DFT results

| Compound | Case | Functional | Remark | Result |
|---|---|---|---|---|
| amorphous In-Ga-Zn oxide (In:Ga:Zn = 3:1:1) | O atom (bonded to 3 In and 1 Zn; 3.28 Å from the defect) at interstitial H (charge +1; as a hydroxyl; nearest metals In at 2.5 Å, Zn at 2.6 Å, In at 2.8 Å, In at 2.8 Å and Zn at 2.8 Å) | LAK on r²SCAN geometries | such values missed their lab check; a learned potential made the glass; includes a lasting rearrangement of the glass | quadrupole coupling C_Q of ¹⁷O 1.66 MHz |
| amorphous In-Zn oxide (In:Zn = 1:1) | O atom (bonded to 3 In and 1 Zn; 3.35 Å from the defect) at interstitial H (charge +1; as a hydroxyl; nearest metals In at 2.5 Å, In at 2.6 Å, In at 2.9 Å, In at 3.2 Å and Zn at 3.2 Å) | HSE06 on r²SCAN geometries | such values missed their lab check; a learned potential made the glass; includes a lasting rearrangement of the glass | quadrupole coupling C_Q of ¹⁷O 1.87 MHz |
| amorphous multicomponent oxide with In, Ga and Zn cations in a mole ratio of 2:2:1 | O atom (bonded to 3 In and 1 Ga at 1.97 to 2.37 Å), defect-free quenched configuration #8 | DFT (r2SCAN) | such values missed their lab check; a learned potential made the glass | quadrupole coupling C_Q of ¹⁷O -1.19 MHz; field-gradient asymmetry η 0.75 |
| amorphous InGaZnO4 of low density (5.53 g/cm³) | O atom (bonded to 1 In, 1 Ga and 1 Zn at 1.83 to 2.16 Å), defect-free, quenched sample 7 | DFT (r2SCAN) | such values missed their lab check; a learned potential made the glass | quadrupole coupling C_Q of ¹⁷O 4.00 MHz; field-gradient asymmetry η 0.78 |
| amorphous multicomponent oxide with In, Ga and Zn cations in a mole ratio of 1:2:1 | O atom (bonded to 3 Ga; 3.82 Å from the defect) at interstitial H (charge -1; as a hydroxyl; nearest metals Ga at 2.4 Å, Zn at 2.5 Å, Zn at 2.5 Å, In at 2.6 Å and Ga at 2.8 Å) | HSE06 on r²SCAN geometries | such values missed their lab check; a learned potential made the glass; metals trap two of the electrons, and in HSE06 such forms are almost never as stable as charge +1 | quadrupole coupling C_Q of ¹⁷O 5.46 MHz |
| amorphous multicomponent oxide with In, Ga and Zn cations in a mole ratio of 4:1:1 | O atom (bonded to 3 In and 1 Ga; 3.28 Å from the defect) at interstitial H (charge +1; as a hydroxyl; nearest metals In at 2.4 Å, In at 2.8 Å, In at 2.8 Å, In at 2.9 Å and Ga at 3.0 Å) | LAK on r²SCAN geometries | such values missed their lab check; a learned potential made the glass | quadrupole coupling C_Q of ¹⁷O 2.32 MHz |
| amorphous In-Zn oxide (In:Zn = 5:1) | O atom (bonded to 4 In; 3.29 Å from the defect) at an O vacancy holding one H (charge +1; as H on metal; the missing O was bonded to 1 In and 2 Zn; nearest metals In at 1.8 Å, Zn at 2.1 Å, Zn at 2.7 Å, In at 3.6 Å and In at 3.6 Å) | DFT (r2SCAN) | such values missed their lab check; a learned potential made the glass; the sign means little, as η is near 1 | quadrupole coupling C_Q of ¹⁷O -2.16 MHz; field-gradient asymmetry η 0.97 |
| amorphous indium zinc oxide with an atomic In:Zn ratio of 1:3 | O atom (bonded to 1 In and 3 Zn; to 1 In and 4 Zn without the defect; 3.76 Å from the defect) at interstitial H (charge -1; as a hydroxyl; nearest metals Zn at 2.3 Å, Zn at 2.4 Å, In at 2.7 Å, Zn at 2.7 Å and Zn at 2.8 Å) | DFT (r2SCAN) | such values missed their lab check; a learned potential made the glass; it may ionize in a larger cell; metals trap two of the electrons, and in HSE06 such forms are almost never as stable as charge +1; the sign means little, as η is near 1 | quadrupole coupling C_Q of ¹⁷O -3.06 MHz; field-gradient asymmetry η 0.99 |
| amorphous gallium zinc oxide with an atomic Ga:Zn ratio of 5:1 | O atom (bonded to 4 Ga; 3.92 Å from the defect) at interstitial H (charge -1; as H on metal; nearest metals Ga at 1.7 Å, Ga at 2.0 Å, Ga at 2.5 Å, Zn at 2.9 Å and Ga at 3.1 Å) | DFT (r2SCAN) | such values missed their lab check; a learned potential made the glass; usually not the lowest form at this charge | quadrupole coupling C_Q of ¹⁷O 3.44 MHz; field-gradient asymmetry η 0.38 |
| amorphous multicomponent oxide with In, Ga and Zn cations in a mole ratio of 10:1:1 | O atom (bonded to 4 In at 2.14 to 2.28 Å), defect-free quenched configuration #3 | HSE06 on r²SCAN geometries | such values missed their lab check; a learned potential made the glass | quadrupole coupling C_Q of ¹⁷O 1.30 MHz |
| a-Ga2O3 | O atom (bonded to 3 Ga at 1.88 to 1.94 Å), defect-free quenched configuration #2 | r²SCAN with semicore states | such values missed their lab check; a learned potential made the glass | quadrupole coupling C_Q of ¹⁷O 5.48 MHz |
| amorphous Ga-Zn oxide (Ga:Zn = 1:1) | O atom (bonded to 1 Ga and 3 Zn at 1.89 to 2.13 Å), defect-free, quenched sample 1 | HSE06 on r²SCAN geometries | such values missed their lab check; a learned potential made the glass | quadrupole coupling C_Q of ¹⁷O -2.51 MHz |
| amorphous In-Ga-Zn oxide (In:Ga:Zn = 1:4:1) | O atom (bonded to 1 In and 2 Ga at 1.85 to 2.03 Å), defect-free, quenched sample 1 | r²SCAN with semicore states | such values missed their lab check; a learned potential made the glass | quadrupole coupling C_Q of ¹⁷O 5.34 MHz |
| amorphous multicomponent oxide with In, Ga and Zn cations in a mole ratio of 5:1:3 | O atom (bonded to 3 In and 1 Zn; 2.96 Å from the defect) (the higher in coupling of 2 such) at an O vacancy holding one H (charge -1; as H on metal; the missing O was bonded to 1 Ga and 2 Zn; nearest metals In at 1.6 Å, In at 1.8 Å, Zn at 1.9 Å, Zn at 3.5 Å and In at 3.6 Å) | HSE06 on r²SCAN geometries | such values missed their lab check; a learned potential made the glass; it may ionize in a larger cell; metals trap two of the electrons, and in HSE06 such forms are almost never as stable as charge +1 | quadrupole coupling C_Q of ¹⁷O 2.94 MHz |
| amorphous multicomponent oxide with In, Ga and Zn cations in a mole ratio of 5:1:6 | O atom (bonded to 3 In and 1 Zn; 3.74 Å from the defect) at an O vacancy holding one H (charge +1; as H on metal; the missing O was bonded to 3 In; nearest metals In at 2.1 Å, In at 2.3 Å, In at 2.6 Å, In at 2.9 Å and In at 3.3 Å) | DFT (r2SCAN) | such values missed their lab check; a learned potential made the glass; the sign means little, as η is near 1 | quadrupole coupling C_Q of ¹⁷O 1.99 MHz; field-gradient asymmetry η 0.98 |
| amorphous multicomponent oxide with In, Ga and Zn cations in a mole ratio of 3:1:2 | O atom (bonded to 2 In, 1 Ga and 1 Zn; 2.82 Å from the defect) at an O vacancy holding one H (charge +1; as H on metal; the missing O was bonded to 1 In, 1 Ga and 2 Zn; nearest metals Zn at 2.0 Å, Zn at 2.0 Å, In at 2.5 Å, Ga at 2.9 Å and Ga at 3.2 Å) | HSE06 on r²SCAN geometries | such values missed their lab check; a learned potential made the glass; the sign means little, as η is near 1 | quadrupole coupling C_Q of ¹⁷O 3.53 MHz |
| amorphous multicomponent oxide with In, Ga and Zn cations in a mole ratio of 2:1:1 | O atom (bonded to 1 In, 1 Ga and 1 Zn; 2.76 Å from the defect) at an O vacancy (charge 0; the missing O was bonded to 2 In, 1 Ga and 1 Zn; nearest metals Ga at 1.7 Å, In at 2.0 Å, In at 2.2 Å, Zn at 2.2 Å and Zn at 3.1 Å) | DFT (r2SCAN) | such values missed their lab check; a learned potential made the glass; it may ionize in a larger cell | quadrupole coupling C_Q of ¹⁷O 5.13 MHz; field-gradient asymmetry η 0.71 |
| amorphous multicomponent oxide with In, Ga and Zn cations in a mole ratio of 2:1:2 | O atom (of a hydroxyl; neighbours Ga at 1.96 Å (which has 5 O), In at 2.25 Å (6 O), In at 2.43 Å (5 O); H at 0.991 Å; 0.99 Å from the defect) at interstitial H (charge -1; as a hydroxyl; nearest metals Ga at 2.3 Å, In at 2.4 Å, In at 2.6 Å, Zn at 2.7 Å and In at 2.9 Å) | HSE06 on r²SCAN geometries | such values missed their lab check; a learned potential made the glass; metals trap two of the electrons, and in HSE06 such forms are almost never as stable as charge +1 | quadrupole coupling C_Q of ¹⁷O -4.82 MHz; field-gradient asymmetry η 0.74 |
| amorphous multicomponent oxide with In, Ga and Zn cations in a mole ratio of 1:1:4 | O atom (bonded to 2 Ga and 1 Zn at 1.85 to 2.01 Å), defect-free quenched configuration #1 | LAK on r²SCAN geometries | such values missed their lab check; a learned potential made the glass | quadrupole coupling C_Q of ¹⁷O 4.00 MHz |
| amorphous In-Ga oxide (In:Ga = 3:1) | O atom (bonded to 2 In and 1 Ga at 1.83 to 2.07 Å), defect-free, quenched sample 4 | LAK on r²SCAN geometries | such values missed their lab check; a learned potential made the glass | quadrupole coupling C_Q of ¹⁷O 5.21 MHz |
| a-In2O3 | O atom (bonded to 4 In; to 3 In without the defect; 2.50 Å from the defect) at interstitial H (charge -1; as H on metal; nearest metals In at 1.8 Å, In at 2.0 Å, In at 2.8 Å, In at 3.2 Å and In at 3.3 Å) | HSE06 on r²SCAN geometries | such values missed their lab check; a learned potential made the glass; usually not the lowest form at this charge | quadrupole coupling C_Q of ¹⁷O 4.20 MHz |
| amorphous multicomponent oxide with In, Ga and Zn cations in a mole ratio of 1:3:2 | O atom (bonded to 3 Ga; 2.68 Å from the defect) at an O vacancy holding two H (charge 0; as two H on metals; the missing O was bonded to 1 In, 1 Ga and 2 Zn; nearest metals Zn at 1.7 Å, Ga at 1.9 Å, Zn at 2.3 Å, In at 2.4 Å and Zn at 3.5 Å) | LAK on r²SCAN geometries | such values missed their lab check; a learned potential made the glass | quadrupole coupling C_Q of ¹⁷O 5.44 MHz |
| amorphous multicomponent oxide with In, Ga and Zn cations in a mole ratio of 3:2:1 | O atom (bonded to 3 In and 1 Ga at 1.90 to 2.38 Å), defect-free quenched configuration #2 | LAK on r²SCAN geometries | such values missed their lab check; a learned potential made the glass | quadrupole coupling C_Q of ¹⁷O -3.11 MHz |
| amorphous In-Zn oxide (In:Zn = 2:1) | O atom (of a hydroxyl; neighbours In at 2.21 Å (which has 6 O), In at 2.28 Å (6 O); H at 0.967 Å; 0.97 Å from the defect) at an O vacancy holding two H (charge +2; as one H on metal and a hydroxyl; the missing O was bonded to 2 In and 2 Zn; nearest metals In at 2.0 Å, Zn at 2.1 Å, In at 2.7 Å, Zn at 3.3 Å and Zn at 3.4 Å) | HSE06 on r²SCAN geometries | such values missed their lab check; a learned potential made the glass | quadrupole coupling C_Q of ¹⁷O -6.32 MHz; field-gradient asymmetry η 0.37 |